{"compound": "CsTiSe3", "space_group": "P-1", "method": "r2SCAN+rVV10 shifted to the HSE06 gap", "direct absorption coefficient at 589 nm [per μm]": 8.2}
{"compound": "KVOBr4", "space_group": "C2", "method": "r2SCAN+rVV10 shifted to the HSE06 gap", "direct absorption coefficient at 589 nm [per μm]": 8.9}
{"compound": "KNbI3Cl3", "space_group": "R3m", "method": "r2SCAN+rVV10 shifted to the HSE06 gap", "direct absorption coefficient at 589 nm [per μm]": 19}
{"compound": "C12H14N2S6", "space_group": "P-1", "method": "r2SCAN+rVV10 shifted to the HSE06 gap", "direct absorption coefficient at 589 nm [per μm]": 39, "ideal solar cell efficiency for a 0.5 μm thick absorber with direct absorption only [%]": 26.2}
{"compound": "CsKMoBr6", "space_group": "P312", "method": "r2SCAN+U+rVV10 shifted to the HSE06 gap", "direct absorption coefficient at 589 nm [per μm]": 10}
{"compound": "Fe17O18", "space_group": "P-1", "method": "r2SCAN+U shifted to the HSE06 gap", "direct absorption coefficient at 589 nm [per μm]": 5.2}
{"compound": "Na2Li2IrO4", "space_group": "C2/m", "method": "r2SCAN shifted to the HSE06 gap", "direct absorption coefficient at 589 nm [per μm]": 26}
{"compound": "C26H16N8O2", "space_group": "P-1", "method": "r2SCAN+rVV10 shifted to the HSE06 gap", "direct absorption coefficient at 589 nm [per μm]": 23}